PET-MAD-S 1.6 (machine-learned potential) predicts that half-Heusler BiPdY has a longitudinal wave speed cL in a polycrystal of 3.859 km s⁻¹, a S-wave velocity of the polycrystalline material of 2.028 km s⁻¹ and a Debye temperature (elastic) of 231.3 K.

As measured, Mg2Ge (Fm-3m) has a Debye temperature of 363 K (300 K). WC predicts that antifluorite Mg₂Ge (Fm-3m) has a longitudinal wave speed cL in a polycrystal of 5.967 km s⁻¹, a S-wave velocity of the polycrystalline material of 3.740 km s⁻¹ and a Debye temperature (elastic) of 440.5 K.

MACE-MPA-0 (machine-learned potential) predicts that Mn₂LaCaO₆ (Fm-3m) has a longitudinal wave speed cL in a polycrystal of 7.472 km s⁻¹, a S-wave velocity of the polycrystalline material of 4.159 km s⁻¹ and a Debye temperature (elastic) of 608.2 K.

SevenNet-0 (machine-learned potential) predicts that elpasolite LaLiCs₂I₆ has a longitudinal wave speed cL in a polycrystal of 2.171 km s⁻¹, a S-wave velocity of the polycrystalline material of 1.110 km s⁻¹ and a Debye temperature (elastic) of 103.1 K.

Measurements on ScN (Fm-3m) find a Debye temperature of 721 K. GGA-PBE predicts that rock-salt ScN (Fm-3m) has a longitudinal wave speed cL in a polycrystal of 9.772 km s⁻¹, a S-wave velocity of the polycrystalline material of 6.041 km s⁻¹ and a Debye temperature (elastic) of 878.1 K.

SevenNet-l3i5 (machine-learned potential) predicts that PtCoSi (F-43m) has a longitudinal wave speed cL in a polycrystal of 4.640 km s⁻¹, a S-wave velocity of the polycrystalline material of 1.816 km s⁻¹ and a Debye temperature (elastic) of 253.9 K.

SevenNet-0 (machine-learned potential) predicts that BiHgMg (F-43m) has a longitudinal wave speed cL in a polycrystal of 2.432 km s⁻¹, a S-wave velocity of the polycrystalline material of 0.627 km s⁻¹ and a Debye temperature (elastic) of 69.47 K.

MACE-MPA-0 (machine-learned potential) predicts that V3InN4 (Pm-3m) (remark: not the ground state) has a longitudinal wave speed cL in a polycrystal of 6.822 km s⁻¹, a S-wave velocity of the polycrystalline material of 3.100 km s⁻¹ and a Debye temperature (elastic) of 479.2 K.

SevenNet-0 (machine-learned potential) gives Mo₃TaC₄ (Pm-3m) (on the lattice of TaTi3C4) a longitudinal wave speed cL in a polycrystal of 6.328 km s⁻¹, a S-wave velocity of the polycrystalline material of 2.318 km s⁻¹ and a Debye temperature (elastic) of 358.2 K.

In experiments on CsI (Pm-3m), the longitudinal speed of sound is 2.225 km/s (CsCl type, 286 K, Hill average of single-crystal elastic constants, ultrasonic pulse), the transverse speed of sound is 1.276 km/s (CsCl type, 286 K, Hill average from single-crystal constants, ultrasonic pulse) and the Debye temperature is 101 K (CsCl type, 298 K, diffraction, X-ray Debye-Waller factors). SevenNet-0 (machine-learned potential) predicts that CsCl-type CsI (Pm-3m) has a longitudinal wave speed cL in a polycrystal of 1.917 km s⁻¹, a S-wave velocity of the polycrystalline material of 1.004 km s⁻¹ and a Debye temperature (elastic) of 89.65 K.

Measurements on Ge (Fd-3m) find a longitudinal speed of sound of 5400 m/s (low frequency), a transverse speed of sound of 3.207 km/s (cubic, 0 K) and a Debye temperature of 374 K (pure). GGA-PBEsol predicts that Ge has a longitudinal wave speed cL in a polycrystal of 5.052 km s⁻¹, a S-wave velocity of the polycrystalline material of 3.002 km s⁻¹ and a Debye temperature (elastic) of 345.9 K.

EAM (force field) gives alpha′-FeCo a longitudinal wave speed cL in a polycrystal of 5.771 km s⁻¹, a S-wave velocity of the polycrystalline material of 2.857 km s⁻¹ and a Debye temperature (elastic) of 424.5 K.